Simulation summary

crystal & symmetry & case & theory & remark & surface energy [J/m²] \\
\hline
Mg$_7$Sn & I4/mmm, no. 139 & (100) facet, 8.9 Å film & HSE06 hybrid DFT & doubtful: it includes the strain energy of another functional's geometry & 0.71 \\
MnCo & Pmma, no. 51 & (100) facet, 5.8 Å film & r2SCAN+SOC & doubtful: it includes the strain energy of another functional's geometry & 2.24 \\
Ir$_4$Pt$_5$ & I4/mmm, no. 139 & (110) facet, 11.7 Å film & MACE-MPA-0 (machine-learned potential) & - & 2.68 \\
Rb$_2$TeAt$_6$ & I4/m, no. 87 & (101) facet, 6.7 Å film & DFT (PBEsol) & - & 0.07 \\
ordered Hf$_{0.5}$Ti$_{1.5}$P & I4mm, no. 107 & (100) facet, 7.2 Å film & DFT (PBEsol) & - & 2.20 \\
HfTiPdCu & P4mm, no. 99 & (110) facet, 6.8 Å film & HSE06 hybrid DFT & doubtful: it includes the strain energy of another functional's geometry & 1.80 \\
Au$_4$In$_3$Sb$_3$ & P3m1, no. 156 & (11$\bar{2}$0) facet, 4.6 Å film & BEEF-vdW & doubtful: it includes the strain energy of another functional's geometry & 0.38 \\
MnAl$_2$ & Fddd, no. 70 & (010) facet, 3.9 Å film & DFT-LDA & doubtful: it includes the strain energy of another functional's geometry & 2.49 \\
La$_3$Co & Pnma, no. 62 & (100) facet, 10.4 Å film & r2SCAN meta-GGA & - & 0.94 \\
Ba3Al2Sn2 & Immm & (100) surface, 11.4 Å film & PET-OMAD-S (machine-learned potential) & - & 0.67 \\
Co$_2$Pt & C2/m, no. 12 & (100) facet, 11.6 Å film & PET-OMat-S (machine-learned potential) & - & 2.18 \\
Ti$_2$WAl & P4/mmm, no. 123 & (110) facet, 4.6 Å film & rMS-RPBEl & doubtful: it includes the strain energy of another functional's geometry & 2.28 \\
Pb$_3$S$_2$Se & P2$_1$/m, no. 11 & (010) facet, 8.4 Å film & DFT (PBEsol) & - & 0.35 \\
CoCu$_4$Al$_5$ & C2/m, no. 12 & (010) facet, 4.0 Å film & PET-OMat-S (machine-learned potential) & - & 1.39 \\
YNiCu & Pmma, no. 51 & (100) facet, 10.0 Å film & DFT (PBEsol) & - & 1.58 \\
Cs$_3$VO$_2$S$_2$ & Imm2, no. 44 & (100) facet, 6.5 Å film & HISS & doubtful: it includes the strain energy of another functional's geometry & 0.05 \\
Rh2AsSb & P21/c & (001) surface, 14.4 Å film & DFT (PBEsol) & - & 1.58 \\
Y$_4$CuZn$_2$Ga & R$\bar{3}$m, no. 166 & (11$\bar{2}$0) facet, 12.4 Å film & HSE03 & doubtful: it includes the strain energy of another functional's geometry & 1.10 \\
W$_2$P$_3$ & C2/m, no. 12 & (100) facet, 10.4 Å film & PET-OMAD-S (machine-learned potential) & - & 1.15 \\
TiPdAu$_2$ & Pmmn, no. 59 & (100) facet, 4.7 Å film & DFT (PBEsol) & - & 1.41 \\
CoNi$_2$ & P$\bar{3}$m1, no. 164 & (0001) facet, 6.0 Å film & PET-OMat-S (machine-learned potential) & - & 1.91 \\
TiRuFeGe & F-43m & (110) surface, 8.3 Å film & DFT (PBEsol) & - & 2.49 \\
Zr$_4$Ta$_2$C$_5$ & C2/m, no. 12 & (110) facet, 9.3 Å film & DFT (PBEsol) & - & 2.88 \\
ZnGa4Al5 & P2/m & (110) surface, 4.1 Å film & PET-OMat-S (machine-learned potential) & - & 0.60 \\
Zn$_4$O$_3$S & I$\bar{4}$2m, no. 121 & (100) facet, 11.9 Å film & vdW-DF2 & doubtful: it includes the strain energy of another functional's geometry & 1.52 \\
Pt$_2$NiZn & I4/mmm, no. 139 & (100) facet, 9.7 Å film & MACE-MPA-0 (machine-learned potential) & - & 1.71 \\
PtAg2 & P2/m & (100) surface, 20.8 Å film & BEEF-vdW & doubtful: it includes the strain energy of another functional's geometry & 0.88 \\
RbCoBiCl$_6$ & P312, no. 149 & (11$\bar{2}$0) facet, 10.0 Å film & DFT-LDA & doubtful: it includes the strain energy of another functional's geometry & 0.31 \\
Ag2Se & Pnma & (010) surface, 7.2 Å film & r2SCAN+D3(BJ)-ATM & - & 0.61 \\
HfVGa & P4/nmm, no. 129 & (100) facet, 9.2 Å film & PET-MAD-S 1.6 (machine-learned potential) & - & 2.44 \\
PbSn2Te3 & Immm & (100) surface, 6.7 Å film & PET-MAD-S 1.6 (machine-learned potential) & - & 0.50 \\
CaMn2Sb2 & P-3m1 & (11-20) surface, 4.2 Å film & DFT-LDA & not the ground state; doubtful: it includes the strain energy of another functional's geometry & 0.88 \\